Calculations on hexagonal MnSb (manganese monoantimonide) (space group P63/mmc, #194) with rev-vdW-DF2 yield a mean density of states in a window of roughly ±0.4 eV centred on EF of 0.883 states/eV per atom, a DOS spin polarization near EF of -34.68 % and a highest spin moment of any atom of 2.795 Bohr magnetons. Measurements on it find an ordered moment of 3.3 μB (powder, for Mn, 293 K, form factor extrapolated to H = 0, neutron diffraction).
Calculations on hexagonal HfReSi (space group P-62m, #189) with GGA-PBEsol yield a mean density of states in a window of roughly ±0.4 eV centred on EF of 0.293 states/eV per atom.
With AM05, we obtain for Au substituting for Ag (site 1 of 2) in Ag (space group R-3m) (16.7% Au) a mean density of states in a window of roughly ±0.4 eV centred on EF of 0.269 states/eV per atom.
Calculations on Hg substituting for In in AgInTe2 (space group R-3m) (1 in 7) with LDA yield a mean density of states in a window of roughly ±0.4 eV centred on EF of 0.493 states/eV per atom.
Calculations on HfTa4C5 (space group C2/m) with GGA-PBE yield a mean density of states in a window of roughly ±0.4 eV centred on EF of 0.278 states/eV per atom.
With GGA-PBEsol, we obtain for a Fe-for-Mn substitution in cubic MnPtNi6 (space group Fm-3m, #225) (1 in 4) a mean density of states in a window of roughly ±0.4 eV centred on EF of 1.183 states/eV per atom, a DOS spin polarization near EF of -35.44 %, a cell spin magnetic moment of 29.05 Bohr magnetons and a highest spin moment of any atom of 3.465 Bohr magnetons.
With GGA-PBE, we obtain for tetragonal MgCu2ZrC2 (space group P4/mmm, #123) a mean density of states in a window of roughly ±0.4 eV centred on EF of 0.471 states/eV per atom.
With GGA-PBE, we obtain for a neutral vacancy on the Co sublattice in delafossite PtCoO2 (28-atom cell) a mean density of states in a window of roughly ±0.4 eV centred on EF of 0.467 states/eV per atom.
With GGA-PBEsol, we obtain for a Cu-for-Ni substitution (next to 6 Al and 7 Ni) in orthorhombic Ni5Al3 (space group Cmmm, #65) (under -2% of biaxial strain in the (001) plane ({110} on the underlying tetragonal axes), 10% Cu) a mean density of states in a window of roughly ±0.4 eV centred on EF of 0.475 states/eV per atom.
With PBE+D3(BJ), we obtain for monoclinic AgAl3 (space group C2/m, #12) a mean density of states in a window of roughly ±0.4 eV centred on EF of 0.374 states/eV per atom.
With AM05, we obtain for monoclinic ordered W0.5Mo0.5P1.5As0.5 (space group Cm, #8) a mean density of states in a window of roughly ±0.4 eV centred on EF of 0.359 states/eV per atom.
Calculations on a Sb-for-Mo substitution in hexagonal TiMoN2 (space group P-6m2, #187) (11.1% Sb) with vdW-DF-cx yield a mean density of states in a window of roughly ±0.4 eV centred on EF of 0.347 states/eV per atom.
Calculations on orthorhombic ordered Si0.5Sn0.5 (space group Ama2, #40) with revTPSS yield a mean density of states in a window of roughly ±0.4 eV centred on EF of 0.382 states/eV per atom.
With r²SCAN, we obtain for MoW2C3 (space group R32) a mean density of states in a window of roughly ±0.4 eV centred on EF of 0.161 states/eV per atom.
With optB86b-vdW, we obtain for cubic V6Ni16Si7 (space group Fm-3m, #225) a mean density of states in a window of roughly ±0.4 eV centred on EF of 0.957 states/eV per atom, a DOS spin polarization near EF of 17.40 % and a highest spin moment of any atom of 0.837 Bohr magnetons.
With GGA-PBEsol, we obtain for As substituting for Sb in MnCuSb (space group F-43m) (1 in 8) (remark: not the ground state) a mean density of states in a window of roughly ±0.4 eV centred on EF of 0.528 states/eV per atom, a DOS spin polarization near EF of -32.52 %, a cell spin magnetic moment of 33.95 Bohr magnetons and a highest spin moment of any atom of 3.828 Bohr magnetons.
With PBE+D3(BJ), we obtain for a neutral vacancy on the Te sublattice (site 8 of 8) in monoclinic ordered W0.75Mo0.25Te2 (space group Pm, #6) (24-atom cell) a mean density of states in a window of roughly ±0.4 eV centred on EF of 0.359 states/eV per atom.
Calculations on Fe6Sn3Si2Ge (space group P-6m2) with GGA-PBEsol yield a mean density of states in a window of roughly ±0.4 eV centred on EF of 0.890 states/eV per atom, a DOS spin polarization near EF of -50.25 %, a highest spin moment of any atom of 1.407 Bohr magnetons and a mixing enthalpy with respect to P-6m2 Fe2SnGe and P-6m2 Fe2SnSi of -14.24 meV/atom.
Calculations on a Sb-for-Si substitution (next to 3 Co, 6 Ru and 2 Si) in hexagonal RuCoSi (space group P-62m, #189) (1 in 9) with GGA-PBEsol yield a mean density of states in a window of roughly ±0.4 eV centred on EF of 1.105 states/eV per atom, a DOS spin polarization near EF of -42.88 %, a cell spin magnetic moment of 14.45 Bohr magnetons and a highest spin moment of any atom of 1.303 Bohr magnetons.
With r²SCAN, we obtain for rhombohedral ZnAl3C3 (space group R3m, #160) (remark: doubtful) a mean density of states in a window of roughly ±0.4 eV centred on EF of 0.383 states/eV per atom.
Calculations on trigonal TaNbO3Se (space group P31m, #157) with PBE+D3(BJ) yield a mean density of states in a window of roughly ±0.4 eV centred on EF of 0.665 states/eV per atom and a mixing enthalpy with respect to P3m1 Ta2O3Se and P3m1 Nb2O3Se of -3.424 meV/atom.
Calculations on a neutral Pd vacancy in Pd (space group Fm-3m) (27-atom cell) with GGA-PBEsol (remark: doubtful) yield a mean density of states in a window of roughly ±0.4 eV centred on EF of 1.564 states/eV per atom.
With GGA-PBE, we obtain for a Mo-for-Ta substitution in cubic TaV4Cr (space group F-43m, #216) (1 in 4) a mean density of states in a window of roughly ±0.4 eV centred on EF of 0.750 states/eV per atom.
Calculations on O substituting for N in Hf4C3N (space group P4/mmm) (under +1.6% of biaxial strain in the (001) plane, 1 in 4) with GGA-PBE yield a mean density of states in a window of roughly ±0.4 eV centred on EF of 0.193 states/eV per atom.
Calculations on a Sb-for-Ge substitution (site 2 of 6) in triclinic ordered Sn0.25Ge0.375Si0.375 (space group P1, #1) (1 in 12) with GGA-PBE yield a mean density of states in a window of roughly ±0.4 eV centred on EF of 0.126 states/eV per atom.
Calculations on a neutral Hf-on-Ti antisite in orthorhombic CuHfTiSb3 (space group Pmm2, #25) (24-atom cell) with GGA-PBEsol yield a mean density of states in a window of roughly ±0.4 eV centred on EF of 0.598 states/eV per atom.
With LDA, we obtain for trigonal In6PAs3Sb2 (space group P3m1, #156) a mean density of states in a window of roughly ±0.4 eV centred on EF of 0.509 states/eV per atom.
Calculations on a neutral H interstitial defect in orthorhombic ordered W0.5Mo0.5N (space group Pmm2, #25) (32-atom cell) with r²SCAN yield a mean density of states in a window of roughly ±0.4 eV centred on EF of 0.470 states/eV per atom.
Calculations on tetragonal La2Bi (space group I4/mmm, #139) with RPBE yield a mean density of states in a window of roughly ±0.4 eV centred on EF of 1.220 states/eV per atom.
Calculations on a S-for-P substitution in tetragonal Y2PCl3 (space group P4/mmm, #123) (1 in 4) with revPBE yield a mean density of states in a window of roughly ±0.4 eV centred on EF of 0.146 states/eV per atom.
Calculations on trigonal Si6Ge5Sn (space group P3m1, #156) with GGA-PBEsol yield a mean density of states in a window of roughly ±0.4 eV centred on EF of 0.081 states/eV per atom.
Calculations on a neutral vacancy on the C sublattice in orthorhombic Hf2ZrCN2 (space group Imm2, #44) (30-atom cell) with GGA-PBE yield a mean density of states in a window of roughly ±0.4 eV centred on EF of 0.278 states/eV per atom.